Computed values

compound & space group & system & theory & remark & result \\
\hline
Ti$_2$Pt$_9$Ge & P4/mmm, No. 123 & neutral oxygen interstitial (O$_\text{i}$), calculated in a cell of 24 atoms & MVS & - & DOS near E$_F$ (about ±0.4 eV) 0.545 states/eV per atom \\
HfTi$_3$VN$_5$ & R3m, No. 160 & - & optB88-vdW & - & DOS near E$_F$ (about ±0.4 eV) 0.492 states/eV per atom \\
Ni$_3$CuAl$_4$ & Pmmm, No. 47 & - & optB88-vdW & - & DOS near E$_F$ (about ±0.4 eV) 0.329 states/eV per atom \\
SrCa$_4$Ag$_2$ & P2$_1$/m, No. 11 & - & MS0 & - & DOS near E$_F$ (about ±0.4 eV) 0.792 states/eV per atom \\
ZrNbCu$_2$Si$_4$ & P4mm, No. 99 & tantalum on the zirconium site (Ta$_\text{Zr}$), substituted fraction x = 1/4 & r2SCAN & - & DOS near E$_F$ (about ±0.4 eV) 0.196 states/eV per atom \\
Ta2NbWCo8 & P3m1 & neutral Ta vacancy (next to 12 Co, 3 Ta and 1 W), 36-atom cell & r2SCAN & - & DOS near E$_F$ (about ±0.4 eV) 1.072 states/eV per atom; spin polarisation in the vicinity of the Fermi level -28.15 %; total magnetization of the cell 40.92 Bohr magnetons; largest local spin magnetic moment μ$_{spin}$ 1.796 Bohr magnetons \\
Ti$_3$Ga$_2$N & P4$_1$32, No. 213 & carbon on the nitrogen site (C$_\text{N}$), substituted fraction x = 1/4 & r²SCAN+SOC & - & DOS near E$_F$ (about ±0.4 eV) 0.729 states/eV per atom \\
YbMgGe & Pnma, No. 62 & neutral hydrogen interstitial (H$_\text{i}$), calculated in a cell of 24 atoms & HSE06 & - & DOS near E$_F$ (about ±0.4 eV) 0.315 states/eV per atom \\
LaY$_4$In$_5$ & P4/mmm, No. 123 & scandium on the yttrium site (Sc$_\text{Y}$) (site 1 of 2), substituted fraction x = 1/16 & HSE06 & - & DOS near E$_F$ (about ±0.4 eV) 0.450 states/eV per atom \\
Sr$_3$Nb$_4$O$_{12}$ & Im$\bar{3}$, No. 204 & - & r²SCAN+SOC & - & DOS near E$_F$ (about ±0.4 eV) 0.176 states/eV per atom \\
Ti4CoPd & P4/mmm & - & r²SCAN+rVV10 & - & DOS near E$_F$ (about ±0.4 eV) 0.718 states/eV per atom; spin polarisation in the vicinity of the Fermi level 5.21 %; largest local spin magnetic moment μ$_{spin}$ 1.226 Bohr magnetons \\
Pt$_7$PdGe$_2$Si$_6$ & Pm, No. 6 & neutral platinum vacancy (V$_\text{Pt}$) (site 4 of 7), calculated in a cell of 32 atoms & r2SCAN & - & DOS near E$_F$ (about ±0.4 eV) 0.253 states/eV per atom \\
In$_5$Ga$_2$Sn$_4$ & C2/m, No. 12 & lead on the tin site (Pb$_\text{Sn}$) (8-fold site), substituted fraction x = 1/12 & MS-B86bl & doubtful & DOS near E$_F$ (about ±0.4 eV) 0.446 states/eV per atom \\
V$_5$Mn$_6$Ga & C2/m, No. 12 & tantalum on the vanadium site (Ta$_\text{V}$) (site 2 of 3), substituted fraction x = 1/10 & PBEsol & doubtful: it relaxed to a cell whose proportions differ from the given one's by over 8% & DOS near E$_F$ (about ±0.4 eV) 0.654 states/eV per atom; spin polarisation in the vicinity of the Fermi level -31.23 %; total magnetization of the cell 3.55 Bohr magnetons; largest local spin magnetic moment μ$_{spin}$ 0.684 Bohr magnetons \\
Sr3Mg3Sn2O & P1 & - & vdW-DF-cx & - & DOS near E$_F$ (about ±0.4 eV) 0.286 states/eV per atom \\
rock-salt CrN & - & aluminum on the chromium site (Al$_\text{Cr}$), doped with 25% aluminum & WC & not the ground state & DOS near E$_F$ (about ±0.4 eV) 0.696 states/eV per atom; spin polarisation in the vicinity of the Fermi level 72.56 %; total magnetization of the cell 7.609 Bohr magnetons; largest local spin magnetic moment μ$_{spin}$ 2.103 Bohr magnetons \\
PtPdAgGa & P4mm, No. 99 & zinc on the platinum site (Zn$_\text{Pt}$), doped with 10% zinc & MS1 & - & DOS near E$_F$ (about ±0.4 eV) 0.296 states/eV per atom \\
CaLa$_6$Te$_8$ & I4/mmm, No. 139 & neutral calcium on the lanthanum site (Ca$_\text{La}$), calculated in a cell of 30 atoms & r²SCAN+SOC & doubtful & DOS near E$_F$ (about ±0.4 eV) 0.428 states/eV per atom \\
TaMo3Ge4Si4 & Pm & - & r²SCAN+rVV10 & - & DOS near E$_F$ (about ±0.4 eV) 0.200 states/eV per atom \\
A15 Ta$_3$Au & Pm$\bar{3}$n, No. 223 & lutetium on the gold site (Lu$_\text{Au}$), substituted fraction x = 1/8 & HSE06 & - & DOS near E$_F$ (about ±0.4 eV) 0.799 states/eV per atom \\
Mg$_5$Au$_6$Ga & C2/m, No. 12 & neutral magnesium on the gold site (Mg$_\text{Au}$) (next to 6 Au, 1 Ga and 7 Mg), calculated in a cell of 24 atoms & WC & doubtful & DOS near E$_F$ (about ±0.4 eV) 0.322 states/eV per atom \\
LaMn$_3$Ge$_2$ & P6$_3$/mmc, No. 194 & - & MGGAC & - & DOS near E$_F$ (about ±0.4 eV) 0.786 states/eV per atom; spin polarisation in the vicinity of the Fermi level -45.53 %; largest local spin magnetic moment μ$_{spin}$ 3.963 Bohr magnetons \\
VNi$_6$Si & P4/mmm, No. 123 & platinum on the nickel site (Pt$_\text{Ni}$) (next to 8 Ni and 4 Si), doped with 4.17% platinum & HSE06 & doubtful: the average over energy may be far from the value at the Fermi level itself, and can even change the other way & DOS near E$_F$ (about ±0.4 eV) 0.487 states/eV per atom \\
Sr$_2$AuSb & P4/mmm, No. 123 & - & r²SCAN+SOC & - & DOS near E$_F$ (about ±0.4 eV) 0.294 states/eV per atom \\